First-principles data

| compound | case | theory | remark | result |
|---|---|---|---|---|
| reaction Ru(EtCp)(dmpd)* → Ru(CH3C(CH)CHC(CH2)CH3)(EtCp)* + H* on Ru(10-15) precovered with 1.2 (EtCp) per nm² | 1.69 nm² cell, dmpd: 2,4-dimethylpentadienyl | harmonic transition-state theory on rev-vdW-DF2 | this method missed its lab check on clean surfaces' barriers; may be too fast, as any rise to the separated fragments isn't counted | log10 of the forward rate constant in s⁻¹ (200 °C) 10.2; log10 of the forward rate constant in s⁻¹ (300 °C) 10.7; log10 of the forward rate constant in s⁻¹ (400 °C) 11.0; log10 of the reaction probability per collision from the gas (300 °C, if the layer doesn't block it) 0.0 |
| reaction Cu(hfac)(vtms)* → Cu(hfac)* + vtms* on Al-terminated θ-CuAl2(001) precovered with 13.7 H per nm² | 1.83 nm² cell, hfac: hexafluoroacetylacetonate, vtms: vinyltrimethylsilane, SiC5H12 | harmonic transition-state theory on optB88-vdW//rev-vdW-DF2 | the same calculation in rev-vdW-DF2 missed its lab check on clean surfaces' barriers; the surface itself rearranges; the layer rearranges into a higher form than its reference, and a lower one may exist; it may split as it lands; the barrier may be far too high, as the path may not begin at the reactant's lowest pose; the saddle has no imaginary mode on a rigid slab; may include a further rebuilding of the surface; may be too fast, as any rise to the separated fragments isn't counted; further bonds break past the saddle | log10 of the forward rate constant in s⁻¹ (200 °C) -1.4; log10 of the forward rate constant in s⁻¹ (300 °C) 1.0; log10 of the forward rate constant in s⁻¹ (400 °C) 2.8 |
| reaction Al(CH3CH(CH2)CH3)(iPr-amd)* → Al(iPr-amd)* + CH3CH(CH2)CH3* on Al/Cu-terminated η2-CuAl(001) (axes b < c < a) | iPr-amd: N,N'-diisopropylacetamidinate | harmonic transition-state theory on RPBE//rev-vdW-DF2 | - | log10 of the forward rate constant in s⁻¹ (200 °C) 13.0; log10 of the forward rate constant in s⁻¹ (300 °C) 13.1; log10 of the forward rate constant in s⁻¹ (400 °C) 13.1; log10 of the backward rate constant in s⁻¹ (300 °C, per site at unit coverages) 10.7 |
| HfNF2* → HfNF* + F* on Hf/N-terminated HfN(100) | - | harmonic transition-state theory on rev-vdW-DF2 | this method missed its lab check on barriers | log10 of the forward rate constant in s⁻¹ (200 °C) 0.3; log10 of the forward rate constant in s⁻¹ (300 °C) 2.6; log10 of the forward rate constant in s⁻¹ (400 °C) 4.1; log10 of the backward rate constant in s⁻¹ (300 °C, per site at unit coverages) 5.1 |